HSE12s run on VMoB3 (Amm2), ordered Amm2 structure with 56% unlike-atom pairs finished: calculated E_gap = 0.00 eV
v2-sregTM run on HfRh3B (Pm-3m) finished: calculated E_gap = 0.00 eV